Computed values

Crystal  Space group  System  Functional  Remark  Result
trigonal Rh3P3I5Cl  P31m  -  HSE06+D3(BJ)  -  calculated electronic band gap 0.6 eV
orthorhombic ordered Mg0.5Cd0.25Zn0.25Te0.5Se0.5  Pmm2  -  r2SCAN+D3(BJ)-ATM  -  average high-frequency dielectric constant 5.755; mean long-wavelength refractive index 2.399
orthorhombic GaAl2Ag3Au3Y3  Imm2  +2.4% [001] uniaxial strain  PET-MAD-S 1.6 (machine-learned potential)  without LO-TO splitting  highest Γ-point phonon frequency 213 cm⁻¹
tetragonal Pd3ScZn2  P4/mmm  -  r²SCAN  -  ρ 8.999 g/cc; average nearest-neighbour interatomic distance 2.696 angstrom; length of lattice vector a 3.246 angstrom; cell parameter along the c axis 8.668 angstrom; average distance from the Zn site to its 14 nearest neighbors 2.869 angstrom
cubic NiPtSi  F-43m  -  r²SCAN  -  bulk elastic modulus 207 GPa
cubic CoCr2  Fd-3m  (111) biaxial strain, ε = -1%  HSE06  doubtful: the average over energy may be far from the value at the Fermi level itself, and can even change the other way  near-Fermi-level density of states (DOS, window half-width ≈ 0.2 eV) 0.474 states/eV per atom
hexagonal ZnTi2N  P63/mmc  -  AM05  without LO-TO splitting  highest Γ-point phonon frequency 636 cm⁻¹
Mg2HgZnTe3Se  Pm  -  LDA  -  volume 29 Å3/atom